Computed values

| crystal | space group | theory | density of states within about 0.2 eV of the Fermi energy [states/eV per atom] |
|---|---|---|---|
| Ni3AuO | Pm-3m, no. 221 | r2SCAN+rVV10 | 1.087 |